Calculated properties

UVO5 in Pma2 / r2SCAN+rVV10 / total magnetic moment per atom 0.0 μB/atom
TiP2O6 in P-31c / r2SCAN+rVV10 / total magnetic moment per atom 0.0 μB/atom
RbTl3InF7 in P1 / HSE06 / total magnetic moment per atom 0.0 μB/atom
BaCo₂O₄ in I4̄ / r2SCAN+U / total magnetic moment per atom 0.0 μB/atom
TbCd₂ in P6/mmm / PBE (remark: 4f moments left out) / total magnetic moment per atom 0.0 μB/atom
Ti3Pd3Si2P in P-62m / r2SCAN / total magnetic moment per atom 0.0 μB/atom
vanadium(III) fluoride (VF₃) in P6/mmm / r2SCAN+U / total magnetic moment per atom 0.0 μB/atom
Th₃MgRh₂Pb₃ in P6₃mc / r2SCAN / total magnetic moment per atom 0.0 μB/atom
silver antimony selenide (AgSbSe₂) in R3̄m / r2SCAN+rVV10 / total magnetic moment per atom 0.0 μB/atom
PbTaS₂ in P6₃/mmc / r2SCAN+rVV10 / total magnetic moment per atom 0.0 μB/atom
Lu₂Co₉Pt₇ in I4/mmm / PBEsol (remark: the magnetic order is undecided) / total magnetic moment per atom 0.9 μB/atom
Pb2FeTaO6 in C2/m / r2SCAN+U / total magnetic moment per atom 0.0 μB/atom
K₂LaNpO₆ in I4/m / r2SCAN / total magnetic moment per atom 0.0 μB/atom
Ba₃Tm₂S₆ in Cmcm / HSE06 (remark: 4f moments left out) / total magnetic moment per atom 0.0 μB/atom
Ac₂FeCrO₆ in R3̄ / r2SCAN+U / total magnetic moment per atom 0.0 μB/atom
iron dioxide (FeO₂) in I4₁/amd / r2SCAN+U / total magnetic moment per atom 0.0 μB/atom
HfOsBe in P6̄2m / r2SCAN / total magnetic moment per atom 0.0 μB/atom
Ca₆N in P3̄m1 / r2SCAN+rVV10 / total magnetic moment per atom 0.0 μB/atom
NaGdTi₂O₆ in Pmn2₁ / r2SCAN+U (remark: the magnetic order is undecided) / total magnetic moment per atom 0.7 μB/atom
YHf₃N₄ in P3̄m1 / r2SCAN / total magnetic moment per atom 0.0 μB/atom
MnCuAl in I4mm / r2SCAN / total magnetic moment per atom 0.0 μB/atom
Ba₃Gd₂O₅Br₂ in I4/mmm / r2SCAN+rVV10 / total magnetic moment per atom 0.0 μB/atom
CsHgGaSn in Pnma / r2SCAN / total magnetic moment per atom 0.0 μB/atom
InTaS2 in P21/m / r2SCAN+rVV10 / total magnetic moment per atom 0.0 μB/atom
AgZn₂GaTe₄ in Pmn2₁ / r2SCAN / total magnetic moment per atom 0.0 μB/atom
PbNiF₆ in R3̄ / r2SCAN+U / total magnetic moment per atom 0.0 μB/atom
CoPdF4 in I41md / r2SCAN+U / total magnetic moment per atom 0.0 μB/atom
Pd₂CrO₅ in C2/m / r2SCAN / total magnetic moment per atom 0.0 μB/atom
KZnAs in P-6m2 / PBE / total magnetic moment per atom 0.0 μB/atom
beryllium carbonate (BeCO₃) in P4₁22 / PBE / total magnetic moment per atom 0.0 μB/atom
RbLuF₄ in P4/mmm / HSE06 / total magnetic moment per atom 0.0 μB/atom
KPtO2 in Cmcm / r2SCAN / total magnetic moment per atom 0.0 μB/atom